DFT results

[r2SCAN] Cd at the Σ5 (210)[001] symmetric tilt grain boundary in fcc Al, one solute atom per 0.89 nm² (remark: only its sign was checked against measurements): Rice-Wang change in the work of separation per solute atom (negative if embrittling) (solute at its most stable site on either fracture surface) = -0.33 eV, change in the work of separation per area (solute at its most stable site on either fracture surface) = -0.06 J/m²
[r²SCAN+rVV10] Zn/Hf co-substituted wurtzite GaN with cation-site fractions of 8.33% Zn and 8.33% Hf, (0001) film, ε_xx = ε_yy = -2%, single SQS cell (Ga40Zn4Hf4N48) (remark: this method missed its lab check): optical permittivity perpendicular to c = 5.55, optical permittivity along c = 5.90
[B2GP-PLYP-D3(BJ)//ωB97X-D3(BJ)] gas-phase dissociative electron attachment e⁻ + SiMeEt → SiEt⁻ + CH3 (remark: not checked against measurements): thermochemical threshold energy at 0 K = 2.26 eV
[ωB97M-V//ωB97X-D3(BJ)] the gas-phase dissociation NbCl2⁻ → NbCl⁻ + Cl (remark: not checked against measurements; a ground state's spin is unsure): dissociation energy at 0 K = 5.46 eV
[DD-RSH-CAM] 2H-WSe2 (space group P63/mmc), I on Se's site: distance from the I atom to its nearest neighbour, W (charge +1) = 2.71 Å, displacement of the I atom from the lattice site (charge +1) = 0.24 Å, distance from the I atom to its nearest neighbour, W (charge 0) = 2.74 Å, displacement of the I atom from the lattice site (charge 0) = 0.28 Å
[HSE06] an adatom of H on free-standing monolayer h-BN: most stable charge with Fermi level in mid gap = 0.00 e, highest stable charge = 1 e, lowest stable charge = -1 e
[r²SCAN+rVV10] bare Cu(111) slab, full inhibitor layer of octylphosphonic acid (bound by OctPO3H2 → PC8H18O3* + ½ H2), in-plane cell area 1.48 nm², areal density of 5.4 molecules/nm²: mean length of the O-Cu bonds to the surface = 2.08 Å, mean Bader charge of a molecule's largest adsorbed fragment = -0.68 e, change in the cell's dipole moment from the uninhibited surface (positive if its positive end points outward) = 0.98 e Å
[r²SCAN + spin-orbit coupling + Boltzmann transport] LuRu (space group No. 221) (remark: the same calculation in r2SCAN missed its lab check): electron mean free path at 295 K, as ρλ over the phonon-limited resistivity = 9.23 nm, current-weighted electron mean free path at 295 K = 10.9 nm